DFT results

Al6Ni5Pt [Pmmm, #47], neutral vacancy on the aluminum sublattice (V_Al) (next to 6 Al and 8 Ni), 24-atom cell by r2SCAN+rVV10 -> density of states N(E) averaged over approximately E_F ± 0.4 eV 0.488 states/eV per atom
As4La2Ni3Pd [P-4m2, #115] by r2SCAN+rVV10 -> density of states N(E) averaged over approximately E_F ± 0.4 eV 0.466 states/eV per atom
Ge3Si3Ta2W [C2, #5], hafnium atom occupying a tantalum lattice site (Hf_Ta), 1 in 6 by PBEsol -> density of states N(E) averaged over approximately E_F ± 0.4 eV 0.304 states/eV per atom
CuGe4Pt3Y2 [C222, #21] by HSE06 -> density of states N(E) averaged over approximately E_F ± 0.4 eV 0.323 states/eV per atom
rock-salt ZrC [Fm-3m], S substituting for C, 1 in 16 by r2SCAN -> density of states N(E) averaged over approximately E_F ± 0.4 eV 0.175 states/eV per atom
ZrAg2 [I4/mmm], Ta substituting for Zr, 1 in 9 by r2SCAN -> density of states N(E) averaged over approximately E_F ± 0.4 eV 0.510 states/eV per atom
RhPtSi [F-43m] by PBEsol -> density of states N(E) averaged over approximately E_F ± 0.4 eV 0.329 states/eV per atom
MgRuSi4 [Fmmm, #69], neutral silicon on the ruthenium site (Si_Ru), 24-atom cell by LDA -> density of states N(E) averaged over approximately E_F ± 0.4 eV 0.360 states/eV per atom
AuCa2Ga4Pd3 [P-4m2, #115], neutral palladium on the gallium site (Pd_Ga) (site 3 of 3), 30-atom cell by HISS -> density of states N(E) averaged over approximately E_F ± 0.4 eV 0.362 states/eV per atom
AlMgNi2 [Fm-3m, #225], neutral interstitial carbon atom (C_i), 32-atom cell by r2SCAN -> density of states N(E) averaged over approximately E_F ± 0.4 eV 0.465 states/eV per atom
AlAuNiZr [P-6m2, #187], palladium atom occupying a nickel lattice site (Pd_Ni), 1 in 8 by HSE12s -> density of states N(E) averaged over approximately E_F ± 0.4 eV 0.360 states/eV per atom
GeSc4Se2Te [P2/m, #10], neutral vacancy on the selenium sublattice (V_Se) (site 2 of 2), 32-atom cell by PBEsol -> density of states N(E) averaged over approximately E_F ± 0.4 eV 0.454 states/eV per atom